crystal & symmetry & system & expt. & theory & remark & result \\
\hline
CdSe$_{2}$Te$_{2}$Zn$_{3}$ & Fmm2, no. 42 & - & - & GGA-PBE & - & reciprocal of the direction-averaged inverse hole effective mass 0.164 m_0; modulus of rigidity (Hill average) 20.94 GPa; Young's modulus E in the Hill approximation 54.61 GPa; highest Γ-point phonon frequency of the simulation cell 191.6 cm-1; excess enthalpy over a mechanical mixture of P$\bar{4}$m2 Cd$_{2}$TeSe and P$\bar{4}$m2 Zn$_{2}$TeSe 6.203 meV per atom; Poisson's ratio (Voigt–Reuss–Hill average) 0.304 \\
Ga$_{4}$SSe$_{3}$ & P3m1, no. 156 & point defect Li$_{i}^{×}$, 32-atom simulation cell, with respect to the elemental phases & - & PBEsol+D3(BJ) & doubtful: it includes the strain energy of another functional's geometry & E$_{form}$ -0.5 eV \\
Nb2CN & C2/m & - & - & r²SCAN & doubtful: it includes the strain energy of another functional's geometry & heat of formation -0.9 eV/atom \\
TiCo4Al & F-43m & neutral Co-on-Al antisite, 24-atom cell & - & optB86b-vdW & - & DOS near E$_{F}$ (about ±0.4 eV) 1.313 states/eV per atom; degree of spin polarisation around E$_{F}$ -40.43 %; total magnetization of the cell 11.57 Bohr magnetons; maximum spin magnetic moment on a single atom 1.334 Bohr magnetons \\
WMoSe4 & C2/m & sheet, 2 layers & - & r2SCAN+rVV10 & - & reciprocal of the direction-averaged inverse hole effective mass 1.341 m_0 \\
GaInSe$_{2}$ & R3m, no. 160 & two-dimensional crystal, 1L & - & BLYP+D3(BJ) & doubtful & valence band maximum below the vacuum level 5.7 eV \\
Mg2CdO3 & I4/mmm & neutral Cd vacancy, 30-atom cell & - & AM05 & doubtful: the moment doesn't fit the electron count, so bands are partly filled on this k-mesh & total magnetization of the cell 0.963 Bohr magnetons; maximum spin magnetic moment on a single atom 0.101 Bohr magnetons \\
AlGaP$_{2}$(100) & P$\bar{4}$m2, no. 115 & 9.7 Å thin film & - & PBEsol+D3 & - & electron affinity χ 4.6 eV \\
ScTe$_{10}$V & Amm2, no. 38 & two-dimensional crystal, 2-layer & - & LDA & - & maximum spin magnetic moment on a single atom 0.813 Bohr magnetons \\
CrMo$_{2}$N$_{4}$W & P$\bar{3}$m1, no. 164 & - & - & PET-OMat-S (machine-learned potential) & - & modulus of rigidity (Hill average) 193.8 GPa; Young's modulus E in the Hill approximation 484.9 GPa; elastic stiffness constant C$_{11}$ 546.5 GPa; elastic stiffness constant C$_{12}$ 199.8 GPa; elastic stiffness constant C$_{13}$ 189.9 GPa; elastic stiffness constant C$_{33}$ 682.3 GPa \\
WGeSi & I4mm & (100) surface, 9.8 Å film & - & r²SCAN & - & DOS near E$_{F}$ (about ±0.2 eV) 0.554 states/eV per atom \\
rhombohedral In$_{2}$S$_{4}$Zn & R3m, no. 160 & point defect Va$_{S}^{×}$ (next to 3 In and 1 Zn), 28-atom host supercell & undoped In2S4Zn (R3m): band gap 2.86 eV (300 K, direct, allowed, optical) & HSE06@PBE & - & theoretical largest energy gap near the Fermi level 1.345 eV; theoretical E$_{gap}$ (HOMO-LUMO) 1.345 eV \\
NaCrS2 & P-3m1 & (11-20) surface, 5.3 Å film & - & LDA & - & work function Φ 4.0 eV \\
RuCoAl2 & Fm-3m & Fe substituting for Ru, 1 in 8 & - & GGA-PBE & - & unit cell dimension a 5.852 Å; ⟨d⟩ from the doped site to its 8 NNs 2.496 Å; relative change in mean atomic volume -0.872 % \\
InO$_{3}$Sc & R$\bar{3}$, no. 148 & - & - & HSE & - & theoretical band gap 4.9 eV \\
BaIn$_{4}$(100) & I4/mmm, no. 139 & 4.9 Å thin film & - & GGA-PBEsol & - & average nearest-neighbour interatomic distance 3.108 Å; film thickness (nucleus to nucleus) 2.836 Å; minimum interatomic distance 2.965 Å \\
RhGe & Pnma & (001) surface, 13.0 Å film & - & PET-OMat-S (machine-learned potential) & - & E$_{surf}$ 1.4 J/m^2 \\
CdMg$_{2}$O$_{4}$Zn & Pm, no. 6 & - & - & PBE+D3 & - & theoretical largest energy gap near the Fermi level 1.054 eV; theoretical E$_{gap}$ (HOMO-LUMO) 1.054 eV \\
AlGaN$_{2}$(11$\bar{2}$0) & P3m1, no. 156 & 4.8 Å thin film & - & LDA & - & valence band maximum below the vacuum level 5.8 eV \\
PbSn3O4 & Pmm2 & sheet, 2 layers & - & PBE+D3(BJ) & - & average nearest-neighbour interatomic distance 2.230 Å; out-of-plane distance between the outermost atoms 7.354 Å; average spacing between neighboring layers 4.918 Å \\
Ga$_{3}$InS$_{2}$Se$_{2}$ & P3m1, no. 156 & point defect Va$_{In}^{×}$, 32-atom host supercell & - & PBE+D3 & doubtful & total magnetization of the cell 0.333 Bohr magnetons; maximum spin magnetic moment on a single atom 0.102 Bohr magnetons \\
TiNbRh5Cu2Al5 & P4mm & - & - & SevenNet-0 (machine-learned potential) & - & average volume per atom 14 Å^3/atom \\
In$_{2}$P$_{2}$Sr(11$\bar{2}$0) & P6$_{3}$/mmc, no. 194 & 8.3 Å thin film & - & GGA-PBE & - & E$_{surf}$ 0.7 J/m^2 \\
AsNa$_{3}$Se$_{3}$ & P2$_{1}$3, no. 198 & - & - & GGA-PBE & - & theoretical largest energy gap near the Fermi level 2.029 eV; theoretical E$_{gap}$ (HOMO-LUMO) 2.029 eV \\
CoNiSi4 & C2/m & (001) surface, 12.9 Å film & - & MACE-MPA-0 (machine-learned potential) & - & E$_{surf}$ 1.6 J/m^2 \\
K$_{3}$OS$_{2}$ & P3, no. 143 & - & - & PBE+D2 & doubtful: it includes the strain energy of another functional's geometry & excess enthalpy over a mechanical mixture of P$\bar{6}$2m KS and P$\bar{6}$2m KO -37.65 meV per atom \\
AlIn$_{2}$Sb$_{3}$ & P3m1, no. 156 & point defect Va$_{Sb}^{×}$ (next to 4 In), 24-atom simulation cell, with respect to the elemental phases & - & PBE+D3 & - & E$_{form}$ 2.2 eV \\
I$_{4}$MgZn & P2/m, no. 10 & two-dimensional crystal, 1L & - & HSE06@PBE & - & electron affinity χ 3.8 eV \\
GeSi$_{3}$TaW(010) & Amm2, no. 38 & 4.6 Å thin film & - & GGA-PBEsol & - & average nearest-neighbour interatomic distance 2.558 Å; film thickness (nucleus to nucleus) 3.185 Å; minimum interatomic distance 2.536 Å \\
KLiS$_{2}$Zn(100) & I$\bar{4}$m2, no. 119 & 7.8 Å thin film & - & PBE0@PBE & - & valence band maximum below the vacuum level 6.6 eV \\
SnGe3 & P3m1 & neutral H interstitial, 32-atom cell, Sn-rich & - & PET-MAD-S 1.6 (machine-learned potential) & - & E$_{form}$ 1.3 eV \\
Al$_{7}$As$_{4}$P$_{3}$ & C2, no. 5 & point defect Zn$_{Al}$ (site 2 of 4), on 1 of 14 sublattice sites & - & vdW-DF2 & doubtful: it includes the strain energy of another functional's geometry & energy of substitution 1.6 eV \\